Simulation summary

Within HSE06 (partly with r2SCAN force constants) + T-matrix and Boltzmann transport, Ta on Al's site in zinc-blende AlP (space group F-43m) (neutral, 2 unpaired electrons, 1e20 defects/cm³) (remark: the same calculation in r2SCAN missed its lab check; leaves out scattering by the defect's spin or reorientation) is found to have a mean phonon-defect scattering rate (1 THz) of 1.8 ns⁻¹, a mean phonon-defect scattering rate (1.5 THz) of 22 ns⁻¹, a mean phonon-defect scattering rate (2 THz) of 450 ns⁻¹, a mean phonon-defect scattering rate (3 THz) of 89 ns⁻¹, a mean phonon-defect scattering rate (4 THz) of 90 ns⁻¹ and a mean phonon-defect scattering rate (6 THz) of 77 ns⁻¹.
Within DFT-PBEsol, SrZrO3 (perovskite) (epitaxial (110) film, 0% in-plane biaxial strain, P-1 symmetry, axes apc ≤ bpc) (remark: the same calculation in r2SCAN+rVV10 missed its lab check; r2SCAN+rVV10 missed a lab check of how strain shifts anatase's soft mode) is found to have a soft-mode frequency along a of 111 cm-1, a soft-mode frequency along b of 142 cm-1, a soft-mode frequency along c of 142 cm-1, a soft-mode share of the ionic permittivity along a of 0.35, a soft-mode share of the ionic permittivity along b of 0.16 and a soft-mode share of the ionic permittivity along c of 0.15.
polar orthorhombic HfO2 (space group Pca2_1) with 6.25% of the cations replaced by In and 6.25% by Nb (stress-free boundary conditions, one quasirandom Hf28In2Nb2O64 simulation cell, whole-cell polarization switching that swaps polar and spacer layers) was studied in DFT (LDA) (remark: not checked against measurements), where its switching barrier equals 117.4 meV per formula unit, its energy of the reversed state relative to the start, with the dopants left in place equals 1.1 meV per formula unit and its spontaneous polarization (half the charge switched along c) equals 56.9 μC/cm².
One H2 molecule in organosilicate glass (SiCOH) with CH2 as a quarter of its bridges (modelled as Si32C16O48H32) (at one cell's bottleneck, in a ring of 9 Si, 1 C and 8 O atoms, centred 2.17 Å from the nearest atom of the undisturbed glass, closest contact H to H 2.06 Å) was studied in r2SCAN+rVV10 (remark: not checked against measurements; the glass is a bond-switching model), where its barrier to permeation (highest point of the easiest path through the glass, relative to the free gas) equals 0.32 eV, its barrier to diffusion (highest point of the easiest path through the glass, relative to the lowest site) equals 0.45 eV and its zero-point correction to the barrier to permeation equals 0.12 eV.
N2H4/Ir(111), clean surface (non-dissociative adsorption, θ = 0.98 nm⁻²) was studied in r2SCAN+rVV10, where its net Bader charge on the adsorbate equals 0.31 e and its work function change on adsorption equals -1.70 eV.
An O atom (bonded to 3 In; 3.12 Å from the defect) at an O vacancy (charge 0; the missing O was bonded to 3 In; nearest metals In at 1.9 Å, In at 2.4 Å, In at 3.1 Å, In at 3.7 Å and In at 3.8 Å) in In2O3 in the amorphous phase was studied in DFT (r2SCAN) (remark: such values missed their lab check; a learned potential made the glass; the structure isn't a minimum in HSE06; it may ionize in a larger cell; includes a lasting rearrangement of the glass), where its quadrupole coupling C_Q of ¹⁷O equals 4.36 MHz and its field-gradient asymmetry η equals 0.42.
A Cl atom (in Cl3Hf; bonded to Hf, and to La of the surface) of the adsorbed product of the step HfCl4 → HfCl3* + Cl* on La2O3(0001) (hexagonal phase, clean surface) (coverage 0.83 × 10¹⁴ cm⁻²) was studied in r2SCAN on r2SCAN+rVV10 geometries (remark: the product may have lower forms), where its Bader charge of Cl (ground state) equals -0.68 e.
Within DFT (r2SCAN), an In atom (bonded to 4 O; to 5 O without the defect; 2.10 Å from the defect) at an O vacancy holding one H (charge +1; as H on metal; the missing O was bonded to 1 In, 1 Ga and 1 Zn; nearest metals In at 2.1 Å, Zn at 2.4 Å, Ga at 3.3 Å, In at 3.5 Å and Zn at 3.7 Å) in low-density amorphous InGaZnO4 (5.24 g/cm³) (remark: not checked against measurements; a learned potential made the glass; includes a lasting rearrangement of the glass; without the cell's charged background, about 0.2 eV higher per unit of positive charge; with the core hole its sign may differ) is found to have an initial-state In 1s binding-energy shift (relative to its element's mean in the defect-free film) of 0.49 eV and an initial-state In 1s binding-energy shift (relative to the same atom without the defect) of 0.44 eV.
Within HSE06 on r2SCAN geometries, an H atom (neighbours Ga at 1.67 Å (which has 3 O), In at 2.09 Å (4 O), In at 2.43 Å (5 O); nearest O at 2.52 and 2.60 Å) at an O vacancy holding one H (charge 0; as H on metal; the missing O was bonded to 3 In and 1 Ga; nearest metals In at 2.0 Å, Ga at 2.1 Å, In at 2.2 Å, In at 2.3 Å and Zn at 3.2 Å) in amorphous In-Ga-Zn oxide (In:Ga:Zn = 3:1:2) (remark: a learned potential made the glass; it may ionize in a larger cell; this form is never the stable one in HSE06) is found to have a net s spin on the atom (in its PAW sphere) of 0.025 electrons.
Within r2SCAN+rVV10, a Hf atom (in C12H27HfO3; bonded to 3 O, and to 2 N of the surface) of the adsorbed product of the step N-H* + Hf(OtBu)4 → N-Hf(OtBu)3* + tBuOH on β-Si3N4(0001) surface with 6.0 NH2 and 6.0 NH groups per nm² (coverage 0.67 × 10¹⁴ cm⁻²) (remark: the product may have lower forms) is found to have a shortest bond length Hf-O of 1.93 Å, a longest bond length Hf-O of 1.98 Å, a shortest bond length Hf-N (to the surface) of 2.11 Å, a longest bond length Hf-N (to the surface) of 2.61 Å and a height above the adsorbate-free surface's top heavy atom of 1.7 Å.
SrTiO3 perovskite with 1 Ca on Ti sites and 1 oxygen vacancy per 4 f.u. (zero-stress geometry with Cm symmetry, lowest-energy atomic arrangement found, axes chosen so that apc ≤ bpc ≤ cpc) was studied in r2SCAN+rVV10 (remark: not checked against measurements; the perovskite cell is partly reconstructed), where its lattice constant a equals 3.892 Å, its lattice constant b equals 3.900 Å, its lattice constant c equals 4.192 Å, its volume per formula unit equals 63.60 Å³, its mean bond angle at the anions that join octahedra equals 160.6 degrees and its largest deviation of a cell angle from 90° equals 1.7 degrees.
Within harmonic transition-state theory on rev-vdW-DF2, CF3CO* → CF3* + CO* on Rh(111) precovered with 4.0 I atoms/nm² (in-plane cell area 1.01 nm²) (remark: this method missed its lab check on clean surfaces' barriers) is found to have a log10 of the forward rate constant in s⁻¹ (200 °C) of -1.3, a log10 of the forward rate constant in s⁻¹ (300 °C) of 1.3, a log10 of the forward rate constant in s⁻¹ (400 °C) of 3.1 and a log10 of the backward rate constant in s⁻¹ (300 °C, per site at unit coverages) of -7.9.